We ran r²SCAN on an unsupported 0.42-nm-thick nanosheet with (0001) faces, made of VSi2 (P6_222) (conduction along [11-20] at 300 K, 2 atomic planes thick) (remark: not checked against measurements; magnetic here, unlike the bulk, perhaps spuriously) and found that its ballistic conductance per width is 1.19 G₀/nm, its ballistic conductance per cross-sectional area is 0.218 ×10¹⁵ S/m², its ratio to the bulk's ballistic conductance per area is 0.535, its ratio to the bulk's conductivity (at the same constant relaxation time) is 1.14 and its share of the ballistic conductance in the better-conducting spin channel is 50 %.
When a free-standing 0.71 nm thick (111) film of Al3Sc (Pm-3m) (3 atomic layers, with 3.5 N atoms/nm² adsorbed in an ordered layer on the top face, 300 K, current along [1-21]) is calculated with RPBE on rescaled r2SCAN geometries (remark: not checked against measurements), the ballistic conductance per width is 4.28 G₀/nm, the ballistic conductance per cross-sectional area is 0.463 ×10¹⁵ S/m², the ratio to the bulk's ballistic conductance per area is 0.833, the ratio to the bulk's conductivity (at the same constant relaxation time) is 0.348 and the ratio to the clean film's ballistic conductance (along the same crystal direction) is 1.32.
We ran PBEsol on rescaled r2SCAN geometries on a free-standing 0.86 nm thick (0001) film of Os (P63/mmc) (4 atomic layers, 300 K, current along [1-100]) (remark: not checked against measurements) and found that its ballistic conductance per width (Fermi level shifted by -0.2 eV) is 17.7 G₀/nm, its ballistic conductance per width (Fermi level shifted by -0.1 eV) is 16.5 G₀/nm, its ballistic conductance per width (Fermi level shifted by +0.1 eV) is 16.4 G₀/nm and its ballistic conductance per width (Fermi level shifted by +0.2 eV) is 17.5 G₀/nm.
When an unsupported 1.09-nm-thick nanosheet with (112) faces, made of TaP (I4_1md) (asymmetric slab of 10 atomic layers, Ta-terminated top surface, T = 300 K, transport along [11-1]) is calculated with PBEsol + non-self-consistent spin-orbit coupling on rescaled r2SCAN geometries (remark: not checked against measurements; functionals differ widely on its moments), the ballistic conductance per width (Fermi level shifted by -0.2 eV) is 3.25 G₀/nm, the ballistic conductance per width (Fermi level shifted by -0.1 eV) is 3.17 G₀/nm, the ballistic conductance per width (Fermi level shifted by +0.1 eV) is 2.53 G₀/nm and the ballistic conductance per width (Fermi level shifted by +0.2 eV) is 2.59 G₀/nm.
When an unsupported 0.75-nm-thick nanosheet with (101) faces, made of CuAl2 (I4/mcm) (12 atomic planes, both sides ending in Al 0.34 Å above the adjacent Cu plane as cut, ordered H overlayer adsorbed on the upper side at 4.3 atoms nm⁻², current in the [1-1-1] direction at 300 K) is calculated with RPBE on rescaled r2SCAN geometries (remark: not checked against measurements), the ballistic conductance per width is 4.91 G₀/nm, the ballistic conductance per cross-sectional area is 0.498 ×10¹⁵ S/m², the ratio to the bulk's ballistic conductance per area is 0.513, the ratio to the bulk's conductivity (at the same constant relaxation time) is 0.284 and the ratio to the clean film's ballistic conductance (along the same crystal direction) is 0.784.
We ran PBEsol on rescaled r2SCAN geometries on an unsupported 1.07-nm-thick nanosheet with (111) faces, made of NiAl (Pm-3m) (13 atomic layers thick, Al-terminated top and bottom, top side covered with 7.1 ordered N adatoms per nm², current in the [1-21] direction at 300 K) (remark: not checked against measurements) and found that its ballistic conductance per width is 9.12 G₀/nm, its ballistic conductance per cross-sectional area is 0.658 ×10¹⁵ S/m², its ratio to the bulk's ballistic conductance per area is 0.627, its ratio to the bulk's conductivity (at the same constant relaxation time) is 0.400 and its ratio to the clean film's ballistic conductance (along the same crystal direction) is 0.964.
We ran RPBE on rescaled r2SCAN geometries on a free-standing 1.37 nm thick (111) film of Mo (Im-3m) (15 atomic layers, 300 K, current along [1-21]) (remark: not checked against measurements) and found that its ballistic conductance per width (Fermi level shifted by -0.2 eV) is 10.7 G₀/nm, its ballistic conductance per width (Fermi level shifted by -0.1 eV) is 9.67 G₀/nm, its ballistic conductance per width (Fermi level shifted by +0.1 eV) is 7.80 G₀/nm and its ballistic conductance per width (Fermi level shifted by +0.2 eV) is 7.65 G₀/nm.
We ran r²SCAN on an unsupported 0.71-nm-thick nanosheet with (111) faces, made of Ag (Fm-3m) (conduction along [10-1] at 300 K, 3 atomic planes thick) (remark: not checked against measurements) and found that its ballistic conductance per width (Fermi level shifted by -0.2 eV) is 8.17 G₀/nm, its ballistic conductance per width (Fermi level shifted by -0.1 eV) is 8.60 G₀/nm, its ballistic conductance per width (Fermi level shifted by +0.1 eV) is 8.88 G₀/nm and its ballistic conductance per width (Fermi level shifted by +0.2 eV) is 8.77 G₀/nm.
We ran RPBE on rescaled r2SCAN geometries on an unsupported 1.11-nm-thick nanosheet with (111) faces, made of Ir (Fm-3m) (slab of 5 atomic layers, ordered N adlayer (7.8 atoms/nm²) on the top surface, 300 K, transport along [1-21]) (remark: not checked against measurements) and found that its ballistic conductance per width (Fermi level shifted by -0.2 eV) is 19.8 G₀/nm, its ballistic conductance per width (Fermi level shifted by -0.1 eV) is 21.1 G₀/nm, its ballistic conductance per width (Fermi level shifted by +0.1 eV) is 19.6 G₀/nm and its ballistic conductance per width (Fermi level shifted by +0.2 eV) is 20.1 G₀/nm.
We ran r²SCAN on an unsupported 0.62-nm-thick nanosheet with (111) faces, made of Cu (Fm-3m) (slab of 3 atomic layers, ordered N adlayer (9 atoms/nm²) on the top surface, 300 K, transport along [10-1]) (remark: not checked against measurements; the adsorbed layer is unstable against desorbing as molecules) and found that its ballistic conductance per width (Fermi level shifted by -0.2 eV) is 5.32 G₀/nm, its ballistic conductance per width (Fermi level shifted by -0.1 eV) is 5.60 G₀/nm, its ballistic conductance per width (Fermi level shifted by +0.1 eV) is 4.80 G₀/nm and its ballistic conductance per width (Fermi level shifted by +0.2 eV) is 3.95 G₀/nm.
We ran PBEsol + non-self-consistent spin-orbit coupling on rescaled r2SCAN geometries on an unsupported 0.95-nm-thick nanosheet with (100) faces, made of Rh (Fm-3m) (conduction along [011] at 300 K, 5 atomic planes thick) (remark: not checked against measurements) and found that its ballistic conductance per width is 20.5 G₀/nm, its ballistic conductance per cross-sectional area is 1.68 ×10¹⁵ S/m², its ratio to the bulk's ballistic conductance per area is 0.738 and its ratio to the bulk's conductivity (at the same constant relaxation time) is 0.541.
When an unsupported 0.19-nm-thick nanosheet with (0001) faces, made of Pd2Si (P-62m) (1 atomic layer, both faces Pd/Si-terminated and cut 1.75 Å above the next Pd/Si layer, 300 K, current along [1-100]) is calculated with PBEsol on rescaled r2SCAN geometries (remark: not checked against measurements), the ballistic conductance per width is 2.90 G₀/nm, the ballistic conductance per cross-sectional area is 1.16 ×10¹⁵ S/m², the ratio to the bulk's ballistic conductance per area is 3.36 and the ratio to the bulk's conductivity (at the same constant relaxation time) is 3.85.
When a free-standing 1.8 nm thick (111) film of Co (Fm-3m) (9 atomic layers, 300 K, current along [10-1]) is calculated with RPBE on rescaled PBEsol geometries (remark: not checked against measurements; a lower magnetic state may have been missed), the ballistic conductance per width (Fermi level shifted by -0.2 eV) is 27.7 G₀/nm, the ballistic conductance per width (Fermi level shifted by -0.1 eV) is 27.5 G₀/nm, the ballistic conductance per width (Fermi level shifted by +0.1 eV) is 30.3 G₀/nm and the ballistic conductance per width (Fermi level shifted by +0.2 eV) is 31.5 G₀/nm.
When an unsupported 0.21-nm-thick nanosheet with (110) faces, made of RhAl (Pm-3m) (1 monolayer, 300 K, transport along [1-10]) is calculated with r²SCAN (remark: not checked against measurements; magnetic here, unlike the bulk, perhaps spuriously), the ballistic conductance per width is 2.79 G₀/nm, the ballistic conductance per cross-sectional area is 1.03 ×10¹⁵ S/m², the ratio to the bulk's ballistic conductance per area is 2.49, the ratio to the bulk's conductivity (at the same constant relaxation time) is 2.95 and the share of the ballistic conductance in the majority spin channel is 63 %.
We ran PBEsol on rescaled r2SCAN geometries on an unsupported 1.07-nm-thick nanosheet with (001) faces, made of TiSi2 (Fddd) (lattice parameters ordered a < b < c, thickness 5 atomic layers, top face covered with an ordered layer of adsorbed hydrogen at 5.1 atoms/nm², [1-10] transport at 300 K) (remark: not checked against measurements) and found that its ballistic conductance per width (Fermi level shifted by -0.2 eV) is 5.69 G₀/nm, its ballistic conductance per width (Fermi level shifted by -0.1 eV) is 4.97 G₀/nm, its ballistic conductance per width (Fermi level shifted by +0.1 eV) is 4.87 G₀/nm and its ballistic conductance per width (Fermi level shifted by +0.2 eV) is 6.26 G₀/nm.
When an unsupported 0.45-nm-thick nanosheet with (110) faces, made of MoSi2 (I4/mmm) (conduction along [1-1-1] at 300 K, 2 atomic planes thick) is calculated with PBEsol + non-self-consistent spin-orbit coupling on rescaled r2SCAN geometries (remark: not checked against measurements), the ballistic conductance per width is 4.36 G₀/nm, the ballistic conductance per cross-sectional area is 0.748 ×10¹⁵ S/m², the ratio to the bulk's ballistic conductance per area is 4.82 and the ratio to the bulk's conductivity (at the same constant relaxation time) is 2.87.
We ran r²SCAN on an unsupported 1.12-nm-thick nanosheet with (111) faces, made of IrAl (Pm-3m) (thickness 13 atomic layers, two Al-terminated surfaces, T = 300 K, I ∥ [1-21]) (remark: not checked against measurements) and found that its ballistic conductance per width (Fermi level shifted by -0.2 eV) is 9.74 G₀/nm, its ballistic conductance per width (Fermi level shifted by -0.1 eV) is 8.99 G₀/nm, its ballistic conductance per width (Fermi level shifted by +0.1 eV) is 7.07 G₀/nm and its ballistic conductance per width (Fermi level shifted by +0.2 eV) is 7.36 G₀/nm.
When an unsupported 0.8-nm-thick nanosheet with (0001) faces, made of MoP (P-6m2) (5 atomic layers thick, Mo-terminated top and bottom, top side covered with 5.5 ordered Cl adatoms per nm², current in the [1-100] direction at 300 K) is calculated with PBEsol + non-self-consistent spin-orbit coupling on rescaled r2SCAN geometries (remark: not checked against measurements; the adsorbed atoms are so close that they probably repel and overlap), the ballistic conductance per width is 7.54 G₀/nm, the ballistic conductance per cross-sectional area is 0.740 ×10¹⁵ S/m², the ratio to the bulk's ballistic conductance per area is 1.19 and the ratio to the bulk's conductivity (at the same constant relaxation time) is 0.510.
We ran r²SCAN on a free-standing 0.64 nm thick (0001) film of Ru (P63/mmc) (3 atomic layers, with 7.9 O atoms/nm² adsorbed in an ordered layer on the top face, 300 K, current along [1-100]) (remark: not checked against measurements) and found that its ballistic conductance per width is 10.9 G₀/nm, its ballistic conductance per cross-sectional area is 1.31 ×10¹⁵ S/m², its ratio to the bulk's ballistic conductance per area is 0.935, its ratio to the bulk's conductivity (at the same constant relaxation time) is 0.600 and its ratio to the clean film's ballistic conductance (along the same crystal direction) is 0.825.
When an unsupported 1.14-nm-thick nanosheet with (110) faces, made of NiSi2 (Fm-3m) (conduction along [001] at 300 K, 6 atomic planes thick) is calculated with r²SCAN (remark: not checked against measurements), the ballistic conductance per width (Fermi level shifted by -0.2 eV) is 6.15 G₀/nm, the ballistic conductance per width (Fermi level shifted by -0.1 eV) is 7.18 G₀/nm, the ballistic conductance per width (Fermi level shifted by +0.1 eV) is 7.19 G₀/nm and the ballistic conductance per width (Fermi level shifted by +0.2 eV) is 7.63 G₀/nm.
We ran r2SCAN on rescaled PBEsol geometries on an unsupported 0.23-nm-thick nanosheet with (111) faces, made of Pt (Fm-3m) (1 monolayer, 300 K, transport along [1-21]) (remark: not checked against measurements) and found that its ballistic conductance per width is 7.57 G₀/nm, its ballistic conductance per cross-sectional area is 2.58 ×10¹⁵ S/m², its ratio to the bulk's ballistic conductance per area is 1.25 and its ratio to the bulk's conductivity (at the same constant relaxation time) is 1.93.
When an unsupported 0.75-nm-thick nanosheet with (100) faces, made of RuAl (Pm-3m) (5 atomic layers thick, Al-terminated top and bottom, top side covered with 5.6 ordered H adatoms per nm², current in the [011] direction at 300 K) is calculated with r²SCAN (remark: not checked against measurements), the ballistic conductance per width (Fermi level shifted by -0.2 eV) is 6.74 G₀/nm, the ballistic conductance per width (Fermi level shifted by -0.1 eV) is 5.93 G₀/nm, the ballistic conductance per width (Fermi level shifted by +0.1 eV) is 4.80 G₀/nm and the ballistic conductance per width (Fermi level shifted by +0.2 eV) is 4.61 G₀/nm.
We ran RPBE on rescaled r2SCAN geometries on an unsupported 0.69-nm-thick nanosheet with (111) faces, made of Al (Fm-3m) (slab of 3 atomic layers, ordered F adlayer (7.3 atoms/nm²) on the top surface, 300 K, transport along [1-21]) (remark: not checked against measurements; partly reconstructed from the ideal cut) and found that its ballistic conductance per width is 13.7 G₀/nm, its ballistic conductance per cross-sectional area is 1.51 ×10¹⁵ S/m², its ratio to the bulk's ballistic conductance per area is 1.02, its ratio to the bulk's conductivity (at the same constant relaxation time) is 0.894 and its ratio to the clean film's ballistic conductance (along the same crystal direction) is 1.26.
We ran r²SCAN on an unsupported 0.68-nm-thick nanosheet with (112) faces, made of NbAs (I4_1md) (asymmetric slab of 6 atomic layers, Nb-terminated top surface, T = 300 K, transport along [1-10]) (remark: not checked against measurements; magnetic here, unlike the bulk, perhaps spuriously; functionals differ widely on its moments; gapped, so only thermal carriers conduct and the value is very unsure) and found that its ballistic conductance per width is 0.231 G₀/nm, its ballistic conductance per cross-sectional area is 0.0263 ×10¹⁵ S/m², its ratio to the bulk's ballistic conductance per area is 0.468, its ratio to the bulk's conductivity (at the same constant relaxation time) is 0.104 and its share of the ballistic conductance in the majority spin channel is 92 %.